Calculated properties

With r2SCAN+SOC, we obtain for monoclinic Nb4Ru(1 1 0) (C2/m) (12.7 Å thick) (remark: doubtful: it includes the strain energy of another functional's geometry) a surface energy of 2.7 J/m².
Calculations on a (110)-oriented slab of CrCs2F6 (thickness ~13 Å, Br replacing the outermost F atoms) with PBEsol yield a work function of 5.9 eV.
With HSE06, we obtain for rhombohedral Ga8NP7 (R3) a calculated widest gap near the Fermi level of 0.500 eV and a calculated gap between filled and empty levels of 0.500 eV.
With rVV10, we obtain for a Rh-for-Zr substitution in monoclinic ordered Zr0.5Ti0.5Se2 (P2/m) (1 out of 4) a density of states within about 0.4 eV of the Fermi level of 0.289 states/eV per atom.
With rVV10, we obtain for monoclinic ordered Ge2Sb2S2.5Te2.5 (Cm) a bulk modulus of 32 GPa.
With PBEsol, we obtain for rhombohedral ordered In0.5Al0.5As0.5Sb0.5(11-20) (R3m) (6.5 Å thick) an ionization potential of 4.9 eV.
With TASK, we obtain for the (10-11) surface of CsNa2Bi (P-3m1) (8.9 Å film) an electron affinity of 1.0 eV.
With PET-MAD-S 1.6+D3(BJ) (machine-learned potential), we obtain for monoclinic S4TeZr (C2/m) (remark: without LO-TO splitting) a highest zone-center phonon frequency of 314 cm⁻¹.
Calculations on an Au-for-Pd substitution in monoclinic Ca2PdSrY (P2/m) (1 out of 6) with PBEsol yield a density of states within about 0.4 eV of the Fermi level of 0.918 states/eV per atom.
With MS-PBEl, we obtain for a Ge-for-Bi substitution in tetragonal Au5BiCu (P4/mmm) (1 out of 4) a density of states within about 0.4 eV of the Fermi level of 0.356 states/eV per atom.
Calculations on CaRhGeSi2 (I4mm) with PET-OMAD-S (machine-learned potential) yield a lowest optical phonon at the zone centre (negative if imaginary) of 105.2 cm⁻¹.
With PBEsol, we obtain for tetragonal Au4InSrZn(1 0 0) (I-4m2) (10.6 Å thick) a surface energy of 0.9 J/m².
Calculations on orthorhombic ordered Y3RhAl2.5In0.5Ge2 (Amm2) with PBEsol yield a volume of 20 Å³ per atom.
Calculations on an Ir-for-Co substitution (site 1 of 2) in rhombohedral BaCoO3 (R-3m) (1 out of 6) with vdW-DF2 yield a density of states within about 0.4 eV of the Fermi level of 0.579 states/eV per atom, a spin polarisation near the Fermi level of -52.94 %, a net spin moment of the cell of 10 μB and a largest spin moment on one atom of 2.341 μB.
Calculations on a Se-for-S substitution (site 2 of 2) in monoclinic ordered Hf0.5Zr1.5S3 (C2/m) (1 out of 18) with PBEsol (remark: doubtful: the cells may differ in a second way, such as a distortion that only some of them made, so their differences needn't come from the stated change) yield a density of states within about 0.4 eV of the Fermi level of 0.352 states/eV per atom.
Calculations on hexagonal Ga2Ni3Sc(10-10) (P63/mmc) (7.0 Å thick) with PBEsol yield a density of states within about 0.2 eV of the Fermi level of 0.789 states/eV per atom.
Calculations on monoclinic Cs4O4Rh(0 1 0) (C2/m) (6.6 Å thick) with r2SCAN yield a largest spin moment on one atom of 1.434 μB.
Calculations on a neutral Zr vacancy defect in monoclinic NiSi4Ti2Zr (Pm) (32-atom simulation cell) with r2SCAN yield a mean outward shift of the defect site's first shell of neighbours of -0.145 Å and a largest shift of a host atom of 1.267 Å.
Calculations on a Ti-for-Sr substitution in orthorhombic Cu2O3Sr (Cmmm) (1 out of 6) with r2SCAN+rVV10 (remark: doubtful: the cells may be in different spin or electronic states, so their differences needn't come from the stated change) yield a density of states within about 0.4 eV of the Fermi level of 0.180 states/eV per atom and a net spin moment of the cell of 3.999 μB.
With HSE12s, we obtain for monoclinic Mo7V5(1 0 0) (C2/m) (6.5 Å thick) a work function of 4.8 eV.
With r2SCAN, we obtain for rhombohedral LiO3U(11-20) (R3c) (10.8 Å thick) a largest spin moment on one atom of 1.099 μB.
With LDA, we obtain for Ag5F3Br2 (C2/m) (remark: doubtful: it includes the strain energy of another functional's geometry) a formation energy of -0.8 eV per atom.
With PBEsol, we obtain for a Br-for-Se substitution (next to 3 Cd and 1 Hg) in rhombohedral ordered Cd0.5Hg0.5S0.25Se0.75 (R3m) (1 out of 12) a substitution energy of 0.0 eV.
Calculations on hexagonal Pb3RuSn5 (P-62m) with r2SCAN yield a density of states within about 0.4 eV of the Fermi level of 0.538 states/eV per atom, an elastic constant C11 of 59.55 GPa, an elastic constant C12 of 47.18 GPa, an elastic constant C13 of 50.32 GPa and an elastic constant C33 of 76.82 GPa.